DFT results

Q: What does r²SCAN give for the Σ3 (110) twist grain boundary in diamond-cubic Ge (remark: not checked against measurements)?
A: The Griffith work of fracture to the crystal's plain, relaxed surfaces is 1.76 J/m2 and the ideal work of cleavage of the bulk crystal on the GB planes is 2.41 J/m2.

Task: estimate the RPBE//rev-vdW-DF2 result for CO<sub>2</sub>/Al<sub>3</sub>Sc(111) with mixed Al/Sc termination (remark: the same calculation in rev-vdW-DF2 missed its lab check).
Answer: adsorption energy ΔE<sub>ads</sub> (exothermic negative) -0.19 eV and formation energy referenced to gas-phase H<sub>2</sub>O, CH<sub>4</sub> and H<sub>2</sub> 1.83 eV